PBEsol (partly with r2SCAN force constants) + T-matrix and Boltzmann transport predicts that Re on Si's site in diamond cubic Si [Fd-3m] (charge -1, no free-carrier scattering, 1e20 defects/cm³) (remark: the same calculation in r2SCAN missed its lab check on dopants that give free carriers; from a small supercell, whose images affect the defect strongly) has a κph at T = 200 K of 65.5 W/(m·K), a κph at T = 400 K of 39.9 W/(m·K) and a κph at T = 600 K of 29.1 W/(m·K).

DD-PBE0 predicts that interstitial oxygen in amorphous InGaZnO4 quenched at 270 K/ps (at a site where it rests at charge 0 as a peroxide ion, with O bonded to Zn at 2.00 Å, In at 2.07 Å, Ga at 2.30 Å, and O bonded to Ga at 1.95 Å, In at 2.31 Å, In at 2.56 Å) (remark: a learned potential made the glass; not checked against measurements, and a related check on crystals missed; a single hole may be bound too weakly; one site in one model; includes a lasting rearrangement of the glass) has an E_CBM - E(-/2-) of 1.68 eV and an E(-/2-) - E_VBM of 1.90 eV.

r2SCAN+rVV10 gives O3 on clean CoSi2(111) with a Si-Co-Si trilayer termination (associative (non-dissociative) adsorption at 0.91 nm⁻²) (remark: not checked against measurements; at best metastable, as a reacted form is lower in r2SCAN+rVV10) an adsorption energy, negative when adsorption is favourable of -3.83 eV.

r2SCAN-D4//ωB97X-D3(BJ) predicts that the gas-phase ion-pair formation e⁻ + Hf(SH)3 → Hf(SH)2⁺ + SH⁻ + e⁻ (remark: not checked against measurements) has a 0 K thermochemical threshold energy of 8.79 eV.

transition-state theory on r2SCAN+rVV10 gives tris(acetylacetonato)ruthenium adsorbed on a full inhibitor layer of acetic acid (bound by AcOH + OH* → C2H3O2* + H2O; 3.4 per nm²) on amorphous SiO2 with 4.1 OH per nm² (1.45 nm² cell) (remark: not checked against measurements; crowded by its periodic images; one patch of a glass that a learned potential made; the slab has a lower form; with estimated vibrations) an Arrhenius activation energy of molecular desorption at 250 °C of 1.16 eV, a log10 of the prefactor of molecular desorption in s⁻¹ at 250 °C of 19.3, a log10 of the first-order rate constant for molecular desorption in s⁻¹ at 150 °C of 5.4, a log10 of the first-order rate constant for molecular desorption in s⁻¹ at 250 °C of 8.1 and a log10 of the first-order rate constant for molecular desorption in s⁻¹ at 350 °C of 9.9.

r²SCAN predicts that Ga incorporated on the Be sublattice in α-beryllium monoxide has a Q_Bader(Ga), q = +1 of 1.94 e, a Q_Bader(Ga), q = -1 of 0.77 e and a Q_Bader(Ga), q = -3 of -0.60 e.

r2SCAN+rVV10 gives acetic acid adsorbed on bare α-Al2O3(0001) (associative (non-dissociative) adsorption at 0.73 nm⁻²) (remark: at best metastable, as a reacted form is lower in r2SCAN+rVV10) an adsorption energy, negative when adsorption is favourable of -1.71 eV.

HSE gives Al incorporated on the Zr sublattice in ordered Hf0.5Zr0.5O2 [Cmmm, no. 65] a nearest-neighbor Al-O distance (charge state +3) of 1.73 Å, an Al off-site displacement, q = +3 of 0.57 Å, a nearest-neighbor Al-O distance (charge state +2) of 1.79 Å, an Al off-site displacement, q = +2 of 0.36 Å, a nearest-neighbor Al-O distance (charge state +1) of 1.83 Å and an Al off-site displacement, q = +1 of 0.29 Å.

r2SCAN+rVV10//rev-vdW-DF2 gives the reaction WH2(cyclo[CCHCHCHCH])(Cp)* → WH2(Cp)* + cyclo[CCHCHCHCH]* on W(110) (remark: the same calculation in rev-vdW-DF2 missed its lab check) a forward barrier Ea,fwd, referenced to the adsorbed reactant of 1.18 eV.

HISS gives an O vacancy in amorphous In-Ga-Zn oxide (In:Ga:Zn = 3:1:1) (168-atom sample no. 7) (remark: a learned potential made the glass; not checked against measurements) an Ec − E(+2/0), lowest-energy site for each charge state of -0.14 eV.

DFT-LDA gives HfO2 with the monoclinic P21/c structure and dual cation substitution by La (6.25%) and Ta (6.25%) (epitaxially strained to the (001) plane of the polar phase at +2% biaxial strain, in its own lowest-energy orientation, single Hf28La2Ta2O64 SQS) (remark: not checked against measurements) a calculated band gap (counting any defect levels) of 3.53 eV.

dielectric-dependent range-separated hybrid r2SCAN gives nitrogen-for-selenium substitution paired with a neighbouring selenium vacancy within the same selenium sublayer of free-standing 1L 2H-MoSe2 (remark: such values missed their lab check) an E(+/0) - E_VBM of 0.16 eV, a donor ionization energy (+/0) of 2.28 eV, a defect level ε(+1/0) with respect to the vacuum level of -5.83 eV, an acceptor ionization energy (0/-) of 1.08 eV, an E_CBM - E(0/-) of 1.35 eV and a defect level ε(0/-1) with respect to the vacuum level of -4.90 eV.

HSE06//r2SCAN+rVV10 predicts that the reaction HCl(g) → HCl(surface, split or whole) on initially clean Ge(100)-p(2×2) with buckled dimers after adsorption of 4.7 HCl molecules per nm² (1.28 nm² surface cell) (remark: r2SCAN+rVV10 missed its lab check on metals; a rebuilt layer, which a real surface needn't reach) has a mean reaction energy between zero coverage and this coverage of -1.24 eV and an average reaction energy from 3.1 per nm² to this coverage of -0.13 eV.

r2SCAN+rVV10 gives tricarbonyl(trimethylenemethane)ruthenium adsorbed on a full inhibitor layer of acetylacetone (enol) (bound by Hacac → C5H7O2* + ½ H2; 3.3 per nm²), less one molecule per cell, on bare molybdenum(110) (1.54 nm² supercell) (remark: not checked against measurements; it binds more strongly between the inhibitors) an E_ads of the molecule (negative = bound) of -0.59 eV.

ωB97M-V//r2SCAN+rVV10 gives SiCl4 on clean tetragonal SrTiO3(001) with an outermost TiO2 layer (coverage 0.83 per nm², reacted: split into SiCl2 (on O and Ti) and 2 × Cl (on Ti), 2 Si-Cl bonds opened) (remark: not checked against measurements; the real surface's reconstruction is left out; other products may be lower) an adsorption energy of the reacted state relative to the gas-phase molecule (negative if exothermic) of -3.54 eV.

GGA-PBEsol gives polar Pca2₁ Hf0.5Zr0.5O2 containing La on 12.5% of cation sites together with compensating O-site vacancies on 3.12% of O sites (zero stress, single Hf14Zr14La4O62 SQS, single domain, axis 1 ∥ long axis, axis 3 ∥ P (fluorite reference)) (remark: not checked against measurements) an e31 of -1.07 C/m², an e32 of -1.58 C/m², an e15 of 0.07 C/m² and an e24 of 0.54 C/m².

B2GP-PLYP-D3(BJ)//ωB97X-D3(BJ) predicts that the gas-phase dissociative ionization e⁻ + TiCl3(OSiMe3) → TiCl3⁺ + OSiMe3 + 2 e⁻ (remark: not checked against measurements) has a 0 K thermochemical threshold energy of 13.87 eV.

PBEsol + Boltzmann transport gives NiAs-type nickel bismuthide (remark: the same calculation in r2SCAN missed its lab check) a phonon-limited electron mean free path at 295 K along the a axis, calculated as ρλ divided by the phonon-limited resistivity of 9.43 nm, an EMFP at 295 K, ∥ c (ρλ product / phonon-limited resistivity) of 8.97 nm, a current-weighted electron MFP along a at 295 K of 10.3 nm and a current-weighted electron mean free path along the c axis at 295 K of 10.5 nm.

harmonic transition-state theory on optB88-vdW//rev-vdW-DF2 gives the reaction Mo((CH3)3CN)2(N(CH3)2)2* → Mo((CH3)3CN)2(N(CH3)2)* + N(CH3)2* on Si-terminated tetragonal MoSi2(112) (remark: the same calculation in rev-vdW-DF2 missed its lab check on barriers; the saddle has no imaginary mode on a rigid slab; the barrier may be too low, as DFT didn't follow the whole path) a log10(k1/s⁻¹), forward step, T = 200 °C of 9.8, a log10(k1/s⁻¹), forward step, T = 300 °C of 10.4, a log10(k1/s⁻¹), forward step, T = 400 °C of 10.8, a common logarithm of the rate constant of the back reaction in s⁻¹ per site, at 300 °C and unit coverages of -2.9 and a log10 of the reactive uptake coefficient per gas-surface collision at T = 300 °C of 0.0.

CCSD(T)//ωB97X-D3(BJ) predicts that the gas-phase dissociative electron attachment e⁻ + SOBr → SO + Br⁻ (remark: not checked against measurements) has a 0 K thermochemical threshold energy of -1.54 eV.

RPBE//r2SCAN+rVV10 predicts that the reaction RhCl2(PMe3)* → RhCl2(PMe3)(g) at the added Rh atom (originally bonded to 3 Rh) on Rh(111) slab with an adatom (1.55 nm² surface cell) (remark: not checked against measurements; a state may be metastable; its electronic state is in doubt; r2SCAN+rVV10's magnetism here may be an artefact) has an etch product desorption energy of 1.84 eV.

ωB97X-D3(BJ) gives gaseous Mg(NH2)(NEtMe)⁺ (doublet, cation of: amido(ethylmethylamido)magnesium) a zero-point energy EZP of 3.627 eV.

scalar-relativistic MP2 predicts that an isolated system of one neutral iron atom and one neutral lead atom (unrestricted formalism, lowest electronic state obtained) (remark: unlike r2SCAN's) has a net number of unpaired electrons at 1.1 Å of 2, a net number of unpaired electrons at 1.8 Å of 6 and a net number of unpaired electrons at 2 Å of 6.

r2SCAN+rVV10 predicts that atomic H adsorbed on bare Pt(111) (coverage 0.94 per nm²) (remark: the program warned about an electronic state) has a total Bader charge summed over the adsorbate atoms, net of nuclear charge of -0.06 e, a ΔΦ of -0.03 eV and a magnitude of the net Hirshfeld spin moment on the adsorbate of 0.00 μ_B.